DFT results

We ran HSE06 on r²SCAN geometries on an O atom (bonded to 2 In and 2 Ga at 1.85 to 2.31 Å) in a-InGaO (In:Ga = 1:1) (quenched sample no. 8, free of defects) (remark: such values missed their lab check; a learned potential made the glass) and found that its quadrupole coupling C_Q of ¹⁷O is -1.65 MHz.
When a Zn atom (bonded to 4 O; 3.58 Å from the defect) at an O vacancy holding one H (charge -1; as H on metal; the missing O was bonded to 2 Ga and 1 Zn; nearest metals Ga at 1.7 Å, Zn at 1.9 Å, Ga at 2.5 Å, Zn at 3.2 Å and Ga at 3.3 Å) in amorphous In-Ga-Zn oxide (In:Ga:Zn = 1:3:6) is calculated with LAK on r²SCAN geometries (remark: such values missed their lab check; a learned potential made the glass; it may ionize in a larger cell; metals trap two of the electrons, and in HSE06 such forms are almost never as stable as charge +1), the quadrupole coupling C_Q of ⁶⁷Zn is -19.7 MHz.